{"compound": "SnGeSSe", "space_group": "Pmc21", "system": "sheet, 2 layers", "method": "rev-vdW-DF2", "harmonic mean of the directional hole effective masses [m_0]": 0.482}
{"compound": "monoclinic AlGa₅P₅N", "space_group": "#8", "method": "PBE", "remark": "doubtful: the gap is so narrow that the bands may be inverted", "harmonic mean of the directional hole effective masses [m_0]": 0.219}
{"compound": "monoclinic Mg₂SiGeO₆", "space_group": "#8", "method": "PBEsol", "harmonic mean of the directional hole effective masses [m_0]": 2.727, "VRH shear modulus G [GPa]": 75.48, "aggregate Young's modulus Y (VRH) [GPa]": 189.5, "maximum phonon frequency at Γ (simulation cell) [1/cm]": 989.5, "E_mix (ref. MgSiO₃ and MgGeO₃, both C2/m) [meV atom⁻¹]": 10.61, "Poisson's ratio ν_H in the Hill approximation": 0.255}
{"compound": "rhombohedral Bi₂SSeTe", "space_group": "#160", "method": "RPBE+D3", "harmonic mean of the directional hole effective masses [m_0]": 0.308}
{"compound": "monoclinic Pb₂SnMg₃S₃Se₃", "space_group": "#8", "method": "r2SCAN", "harmonic mean of the directional hole effective masses [m_0]": 0.313}
{"compound": "monoclinic SnMg₂SiN₄", "space_group": "#7", "method": "PBE", "harmonic mean of the directional hole effective masses [m_0]": 1.892}
{"compound": "rhombohedral ZnBe₃STe₃", "space_group": "#160", "method": "r2SCAN+rVV10", "harmonic mean of the directional hole effective masses [m_0]": 0.321}
{"compound": "monoclinic HfSSe", "space_group": "#12", "system": "freestanding sheet, 3L", "method": "rev-vdW-DF2", "harmonic mean of the directional hole effective masses [m_0]": 0.190}
{"compound": "rhombohedral perovskite AlLaO₃", "method": "PBEsol", "harmonic mean of the directional hole effective masses [m_0]": 1.583}
{"compound": "GeSb2Se2Te2", "space_group": "R3m", "method": "LDA", "harmonic mean of the directional hole effective masses [m_0]": 0.276}
{"compound": "3R-MoS₂", "system": "freestanding sheet, 5L", "method": "non-SCC DFTB+LJ (tight binding)", "harmonic mean of the directional hole effective masses [m_0]": 0.574}
{"compound": "SbPO4", "system": "sheet", "method": "r2SCAN", "harmonic mean of the directional hole effective masses [m_0]": 1.484}
{"compound": "brucite MgH₂O₂", "space_group": "#164", "system": "freestanding sheet, 2L", "method": "PBEsol+D3", "harmonic mean of the directional hole effective masses [m_0]": 0.987}
{"compound": "orthorhombic ordered Mg₀.₈Zn₀.₂O", "space_group": "#71", "method": "PBE+D4+U", "remark": "doubtful", "harmonic mean of the directional hole effective masses [m_0]": 2.708}
{"compound": "InAlO3", "space_group": "R3c", "method": "PBEsol", "remark": "doubtful", "harmonic mean of the directional hole effective masses [m_0]": 2.666}
{"compound": "CaSnO3", "space_group": "R-3", "method": "PBEsol", "remark": "doubtful", "harmonic mean of the directional hole effective masses [m_0]": 2.166}
{"compound": "monoclinic Pb₆SeS₂Te₃", "space_group": "#8", "method": "r2SCAN", "harmonic mean of the directional hole effective masses [m_0]": 0.180, "E_mix (ref. Pb₂SeTe and Pb₂STe, both Cm) [meV atom⁻¹]": 3.968}
{"compound": "LiAgTa2O6", "space_group": "R32", "method": "r2SCAN", "harmonic mean of the directional hole effective masses [m_0]": 1.959}
{"compound": "InAlB4N6", "space_group": "Cm", "method": "PBEsol", "remark": "doubtful", "harmonic mean of the directional hole effective masses [m_0]": 1.038}
{"compound": "monoclinic ordered Ge₀.₅Si₀.₅O₂", "space_group": "#14", "method": "PBE", "harmonic mean of the directional hole effective masses [m_0]": 1.379}
{"compound": "monoclinic ZrHfSiGeO₈", "space_group": "#6", "method": "PBE", "remark": "doubtful", "harmonic mean of the directional hole effective masses [m_0]": 3.110}
{"compound": "InGaAlP3", "space_group": "P3m1", "method": "RPBE+D3+SOC", "harmonic mean of the directional hole effective masses [m_0]": 0.260}
{"compound": "trigonal Ga₃Al₂ScAs₆", "space_group": "#157", "method": "PBE", "harmonic mean of the directional hole effective masses [m_0]": 0.251, "E_mix (ref. AlGaAs₂ and ScGaAs₂, both P3m1) [meV atom⁻¹]": 7.321}
{"compound": "tetragonal BiY₂Sb₃O₈Br₂", "space_group": "#107", "method": "r2SCAN", "harmonic mean of the directional hole effective masses [m_0]": 0.963, "E_mix (ref. YBi₂O₄Br and YSb₂O₄Br, both P4/mmm) [meV atom⁻¹]": -10.20}